Calculated properties

YRu in Pm-3m, -2.25% uniaxial strain along [111] | HSE | DOS near EF (about ±0.2 eV) 0.479 states/eV per atom | mean Fermi velocity ⟨vF⟩ 9.025 10⁵ m/s | energy relative to the unstrained structure 2.869 meV per atom | axial stress under uniaxial loading (tensile positive) -2.215 GPa
Co2AuSn in P4/mmm | MVS | DOS near EF (about ±0.2 eV) 1.165 states/eV per atom | mean Fermi velocity ⟨vF⟩ 2.536 10⁵ m/s | spin polarisation near the Fermi level -66.19 % | maximum site-projected spin moment 1.394 μ_B
Ni5HfAs in P4/mmm, tetragonal, cell parameters taken from TiNi5As | r²SCAN | DOS near EF (about ±0.2 eV) 0.434 states/eV per atom
MoNb2ZrB4 in R-3m, rhombohedral | r²SCAN | DOS near EF (about ±0.2 eV) 0.270 states/eV per atom
Mg2Ge3 in C2/m, monoclinic | HISS (remark: doubtful) | DOS near EF (about ±0.2 eV) 0.277 states/eV per atom
orthorhombic tungsten phosphide, +1.5% uniaxial deformation along [010] | GGA-PBEsol | DOS near EF (about ±0.2 eV) 0.396 states/eV per atom | energy relative to the unstrained structure 2.536 meV per atom | axial stress under uniaxial loading (tensile positive) 3.814 GPa
MAX-phase AlTi2N, -1.5% (11-20) biaxial strain | GGA-PBEsol | DOS near EF (about ±0.2 eV) 0.451 states/eV per atom | energy relative to the unstrained structure 7.309 meV per atom | mean in-plane stress (negative in compression) -5.769 GPa
NiPdBa2Sb2 in P-6m2, hexagonal, (0001) in-plane biaxial strain of +2.4%, no out-of-plane cell relaxation | GGA-PBEsol | DOS near EF (about ±0.2 eV) 0.940 states/eV per atom | spin polarisation near the Fermi level -19.23 % | maximum site-projected spin moment 0.287 μ_B | energy relative to the unstrained structure 15.91 meV per atom | mean in-plane stress (negative in compression) 3.542 GPa
MnCrV4 in P4/mmm, tetragonal, (100) in-plane biaxial strain of +2.4%, no out-of-plane cell relaxation | GGA-PBEsol | DOS near EF (about ±0.2 eV) 0.885 states/eV per atom | energy relative to the unstrained structure 21.77 meV per atom | mean in-plane stress (negative in compression) 11.64 GPa
C16 CuAl2, +2.4% (100) biaxial strain | BEEF-vdW | DOS near EF (about ±0.2 eV) 0.344 states/eV per atom
strontium mononitride (SrN) in C2/m, monoclinic | GGA-PBEsol | DOS near EF (about ±0.2 eV) 0.524 states/eV per atom
Sc6RuSe2 in P-62m, at 12 GPa | r²SCAN | DOS near EF (about ±0.2 eV) 0.826 states/eV per atom
α′-Ag3In in Pm-3m | GGA-PBEsol | DOS near EF (about ±0.2 eV) 0.289 states/eV per atom | mean Fermi velocity ⟨vF⟩ 12.67 10⁵ m/s
Fe2MnNb3 in P4/mmm, tetragonal | GGA-PBEsol (remark: doubtful) | DOS near EF (about ±0.2 eV) 0.717 states/eV per atom | maximum site-projected spin moment 1.134 μ_B
TaHfBa2O6 in P4/mmm, tetragonal, -1% (110) biaxial strain | BEEF-vdW | DOS near EF (about ±0.2 eV) 0.255 states/eV per atom | energy relative to the unstrained structure 3.365 meV per atom | mean in-plane stress (negative in compression) -3.585 GPa
Mn2Fe3Co2 in Cm, +1.8% shear strain between [010] and [001] | HSE | DOS near EF (about ±0.2 eV) 0.274 states/eV per atom | spin polarisation near the Fermi level -31.19 % | maximum site-projected spin moment 3.579 μ_B